Compound; System; Theory; Remark; Infrared intensity (per cell, field normal to the surface) [km/mol]
Q³ α-cristobalite SiO2(101) surface (4.9 SiOH nm⁻²); "band of the Si-O stretch of OH bonded to Si (mixed with the motion of the slab's own bonds; 4 modes per cell) at the reacting site after the step O-HfCl3* + glycol → O-HfCl2(OCH2CH2OH)* + HCl (earlier: HfCl4 binds at O-H and loses Cl as HCl), cell area 1.6 nm²"; DFT-PBEsol; "not checked against measurements; another conformer than in r2SCAN+rVV10; the product may have lower forms"; 63